MgCdS2 [R-3m]; HSE06; computed minimum direct energy gap: 2.64 eV; computed band gap with SOC: 2.40 eV